Computed values

According to HSE06-D3(BJ)//r²SCAN+rVV10, the reaction Ni* + 2 Cl* + 2 CH4(g) → Ni(CH3)2(g) + 2 HCl(g) at the added Ni atom (originally bonded to 4 Cl) on NiCl2(10-14) with one added NiCl2 unit (1.44 nm² cell) (remark: r2SCAN+rVV10 missed its lab check on which materials etch; another spin state is close in energy) has an overall reaction energy per atom removed of 5.31 eV.

According to r²SCAN+rVV10, the reaction Zn* + 2 F* + 2 Al(CH3)3(g) → Zn(CH3)2(g) + 2 AlF(CH3)2(g) at the added Zn atom (originally bonded to 5 F) on ZnF2(110) carrying one additional ZnF2 formula unit (1.65 nm² cell) (remark: this method missed its lab check on which materials etch) has an overall reaction energy per atom removed of 0.02 eV.

According to RPBE//r²SCAN+rVV10, the reaction Al* + 3 F* + Hhfac(g) → AlF2(hfac)(g) + HF(g) at the added Al atom (originally bonded to 5 F) on α-AlF3(01-12) with one added AlF3 unit (1.92 nm² cell) (remark: r2SCAN+rVV10 missed its lab check on which materials etch) has an overall reaction energy per atom removed of 1.16 eV.

At the rev-vdW-DF2//r²SCAN+rVV10 level, the etch reaction LaF3(s) + 3 H(Me2amd)(g) → La(Me2amd)3(g) + 3 HF(g) (Me2amd = N,N'-dimethylacetamidinate) of bulk solid LaF3 in P-3c1 (remark: only r2SCAN+rVV10 has a lab check's verdict) shows an overall reaction energy per atom removed of 5.77 eV.

At the ωB97M-V//r²SCAN+rVV10 level, the reaction Zn* + 2 F* + 2 HNMe2(g) → Zn vacancy + Zn(NMe2)2(g) + 2 HF(g) at a top Zn atom (originally bonded to 4 F and 1 O) on fluorinated w-ZnO(10-10) (11.9 F/nm²) (1.34 nm² cell) (remark: r2SCAN+rVV10 missed its lab check on which materials etch; the last uptake includes an O atom's return to its site; the surface is metastable, as it has a lower form) shows an overall reaction energy per atom removed of 3.94 eV.

According to ωB97M-V//r²SCAN+rVV10, the reaction Hf* + 4 F* + 3 SiBr4(g) → Hf vacancy + HfFBr3(g) + 3 SiFBr3(g) at a top Hf atom (originally bonded to 6 F) on HfF4(100) surface (1.52 nm² cell) (remark: r2SCAN+rVV10 missed its lab check on which materials etch) has an overall reaction energy per atom removed of 2.65 eV.

At the rev-vdW-DF2//r²SCAN+rVV10 level, the etch reaction ZrF4(s) + Htfac(g) → ZrF3(tfac)(g) + HF(g) (tfac = trifluoroacetylacetonate) of bulk solid ZrF4 in C2/c (remark: only r2SCAN+rVV10 has a lab check's verdict) shows an overall reaction energy per atom removed of 1.88 eV.

According to ωB97M-V//r²SCAN+rVV10, the reaction Ga* + 3 HCl(g) + 2 CO(g) → Ga vacancy holding 3 H + GaCl3(CO)2(g) at a top Ga atom (originally bonded to 3 O) on adsorbate-free β-Ga2O3(010) (1.37 nm² cell) (remark: not checked against measurements; the surface is metastable, as it has a lower form) has an overall reaction energy per atom removed of -4.35 eV.

At the rev-vdW-DF2//r²SCAN+rVV10 level, the reaction Hf* + 4 F* + 4 Hacac(g) → Hf vacancy + Hf(acac)4(g) + 4 HF(g) at a top Hf atom (originally bonded to 6 F) on non-crystalline HfF4 (1.39 nm² cell) (remark: r2SCAN+rVV10 missed its lab check on which materials etch; one site of one small amorphous model) shows an overall reaction energy per atom removed of 2.58 eV.

According to RPBE//r²SCAN+rVV10, the etch reaction CoCl2(s) + pyridine(g) → CoCl2(py)(g) (py = pyridine) of bulk solid CoCl2 in R-3m (remark: only r2SCAN+rVV10 has a lab check's verdict) has an overall reaction energy per atom removed of -0.21 eV.

At the HSE06-D3(BJ)//r²SCAN+rVV10 level, the reaction Sn* + 4 F* + 3 Hacac(g) → Sn vacancy + SnF(acac)3(g) + 3 HF(g) at a top Sn atom (originally bonded to 6 F) on SnF4(001) (1.65 nm² cell) (remark: r2SCAN+rVV10 missed its lab check on which materials etch) shows an overall reaction energy per atom removed of 3.86 eV.

At the ωB97M-V//r²SCAN+rVV10 level, the reaction Hf* + 4 F* + 4 NH3(g) → Hf vacancy + Hf(NH2)4(g) + 4 HF(g) at a top Hf atom (originally bonded to already come out onto the surface, 6.3 Å from its site, and has 6 F) on F-covered monoclinic HfO2(-111), 18.3 F atoms/nm² (in a rebuilt form of the surface, 1.31 nm² cell) (remark: r2SCAN+rVV10 missed its lab check on which materials etch; the surface has many rebuilt forms, and lower ones may exist; the surface is metastable, as it has a lower form) shows an overall reaction energy per atom removed of 7.78 eV.

At the RPBE//r²SCAN+rVV10 level, the reaction Sc* + 3 F* + Al(CH3)3(g) → Sc vacancy + ScF2(CH3)(g) + AlF(CH3)2(g) at a top Sc atom (originally bonded to 5 F) on ScF3(100) (5-fold-coordinated site) (1.62 nm² cell) (remark: r2SCAN+rVV10 missed its lab check on which materials etch; the vacancy's form may be peculiar to r2SCAN+rVV10) shows an overall reaction energy per atom removed of 5.15 eV.

At the RPBE//r²SCAN+rVV10 level, the etch reaction InF3(s) + 2 pyridine(g) → InF3(py)2(g) (py = pyridine) of bulk solid InF3 in R-3c (remark: only r2SCAN+rVV10 has a lab check's verdict) shows an overall reaction energy per atom removed of 0.09 eV.

At the r²SCAN+rVV10 level, the reaction Al* + 3 F* + 3 SiH4(g) → Al vacancy + AlH3(g) + 3 SiH3F(g) at a top Al atom (originally bonded to 3 O and 3 F) on fluorinated α-Al2O3(0001) with 15.3 F/nm² (1.37 nm² cell) (remark: this method missed its lab check on which materials etch) shows an overall reaction energy per atom removed of 6.73 eV.

According to HSE06-D3(BJ)//r²SCAN+rVV10, the reaction La* + 3 Cl* + CH4(g) → La vacancy + LaCl2(CH3)(g) + HCl(g) at a top La atom (originally bonded to 8 Cl) on LaCl3(10-10) surface (1.96 nm² cell) (remark: r2SCAN+rVV10 missed its lab check on which materials etch) has an overall reaction energy per atom removed of 7.80 eV.